First-principles data

[the Bethe-Salpeter equation for an X-ray absorption spectrum (on r2SCAN's bands)] MgSn(BO3)2 (space group No. 148): BSE absorption cross-section at the first O K-edge peak = 1.05 Mb